FeAl2Mg2S6 in C2/m, no. 12 | SCAN (remark: doubtful: it includes the strain energy of another functional's geometry) | formation enthalpy -1.2 eV/atom
Co4Zr3Ge4 in Immm, no. 71 | DFT (PBEsol) | formation enthalpy -0.7 eV/atom
AuAg3C4N4S4 in P1, no. 1 | DFT (r2SCAN) (remark: doubtful: it includes the strain energy of another functional's geometry) | formation enthalpy 0.2 eV/atom
SnIn2Au2 in P-3m1, no. 164 | MS2 (remark: doubtful: it includes the strain energy of another functional's geometry) | formation enthalpy -0.2 eV/atom
RuY in R-3m, no. 166 | hybrid DFT (HSE06) | formation enthalpy 0.0 eV/atom
K4ZnAsP in R3m | DFT (LDA) (remark: doubtful: it includes the strain energy of another functional's geometry) | formation enthalpy -0.4 eV/atom
Ag3Cs2FrSb2 in R-3m, no. 166 | BEEF-vdW | formation enthalpy -0.4 eV/atom
FeYKCl6 in P312, no. 149 | TPSS (remark: doubtful: it includes the strain energy of another functional's geometry) | formation enthalpy -1.8 eV/atom
GaV4GeC2 in P-6m2, no. 187 | TM (remark: doubtful: it includes the strain energy of another functional's geometry) | formation enthalpy -0.6 eV/atom
TiTaNiGa5 in P4/mmm | SevenNet-0 (machine-learned potential) | formation enthalpy -0.2 eV/atom
V2S3 in R-3c, no. 167 | DFT (PBEsol) | formation enthalpy -1.0 eV/atom
Pb3SiC6 in R3m, no. 160 | hybrid DFT (HSE06) (remark: doubtful: it includes the strain energy of another functional's geometry) | formation enthalpy 1.6 eV/atom
FeK3O4 in I4/mmm, no. 139 | LAK (remark: doubtful: it includes the strain energy of another functional's geometry) | formation enthalpy -1.5 eV/atom
Ni3Ti in P6_3/mmc, no. 194 | DFT (PBEsol) | formation enthalpy -0.5 eV/atom [measured: Ni3Ti (D024, P63/mmc): formation enthalpy -140 kJ/mol, or -0.363 eV/atom]
rhombohedral Al4C3 in R-3m | SCAN (remark: doubtful: it includes the strain energy of another functional's geometry) | formation enthalpy -0.3 eV/atom [measured: formation enthalpy -49.5 kcal/mol (rhombohedral)]
La2PbO4 in Cmcm, no. 63 | PBEsol+D3 (remark: doubtful: it includes the strain energy of another functional's geometry) | formation enthalpy -2.8 eV/atom